Simulation summary

CaLa₅Sb₆ (calcium lanthanum antimonide) (#12) / r2SCAN+rVV10 / heat of formation: -1.41 eV per atom
Ba₃Si₄As₆ (#11) / r2SCAN+rVV10 / Bader partial charge averaged over Ba sites: 1.37 e / Bader partial charge averaged over Si sites: 0.92 e / Bader partial charge averaged over As sites: -1.30 e
CaAuGe (calcium gold germanide) (#62) / r²SCAN / spectral position of the reflectivity minimum: 650 nm / reflectivity at the dip wavelength: 42 %
ZnPaF₆ (zinc protactinium fluoride) (#225) / r²SCAN / magnetization M: 0.12 Bohr magnetons per atom
PdPaF₆ (palladium protactinium fluoride) (#2) / HSE / max abs(m) in Pd atomic spheres: 0.80 Bohr magnetons
YAgZn intermetallic (#194) / r²SCAN / mean atomic volume: 21.0 Å3/atom
Ni5Cu4 (I4/mmm) / r²SCAN / CIE 1976 lightness: 83 / CIELAB a*: 1 / yellowness (b*): 4 / CIELAB chroma C*: 5
Ba2CuAu4Ga3 (P-4m2) / r²SCAN / calculated bandgap energy: 0.00 eV
GePTe (Pnna) / r2SCAN + spin-orbit coupling / valence-band spin splitting: 0.00 meV / coefficient α of the SOC-induced valence-band spin splitting: 0.00 eV Å / spin splitting of the conduction band: 0.00 meV / conduction band spin splitting parameter α_c: 0.00 eV Å
Ni3CuAl4 (P4/mmm) / r²SCAN / bare Drude plasma energy: 6.54 eV / minimum principal-axis bare plasma energy ħω_p,min: 6.01 eV / lowest plasmon energy: 17.80 eV / percentage of solar radiation absorbed by an opaque slab: 37 % / fraction of daylight transmitted by a 10-nm-thick film: 23 % / hyperbolic bandwidth: 0.00 eV
La₂In₂Sn intermetallic (#12) / r²SCAN / CIE 1976 lightness: 76 / CIELAB a*: -1 / yellowness (b*): 1 / CIELAB chroma C*: 2
BiPdSe (P213) / r²SCAN / shear modulus G: 30.7 GPa / Young's modulus: 82.3 GPa / Poisson's ratio ν: 0.34 / calculated density: 9.55 g cm⁻³ / bulk modulus −V(∂P/∂V): 86.6 GPa / universal anisotropy index A^U: 0.13; vs lab value: density = 9.86 g/cm³ (padmaite)
Ti₃NbV₈ intermetallic (#160) / r²SCAN / free-carrier plasma frequency: 2.47 eV / √⟨v_F²⟩: 1.43 ×10⁵ m/s / product of resistivity and mean free path: 13.5 ×10⁻¹⁶ Ω m² / minimum plasma energy ħω_p: 2.22 eV / ħω_p (max): 2.58 eV / ρλ product along the best axis: 12.5 ×10⁻¹⁶ Ω m²
Eu₃GeO₅ (#36) / r²SCAN / magnetization M: 2.33 Bohr magnetons per atom
Cs₃LuSb₂O₆ (#164) / r²SCAN / magnitude of C_Q(Sb): 378 MHz / highest ν_NQR(Sb): 113 MHz / principal EFG component V_zz at the O site: 8.74 ×10²¹ V/m² / asymmetry parameter of the electric field gradient at O: 0.02 / magnitude of C_Q(O): 5.41 MHz / highest ν_NQR(O): 1.62 MHz
Sc₂CoPtC (scandium cobalt platinum carbide) (#123) / r²SCAN / heat of formation: -0.73 eV per atom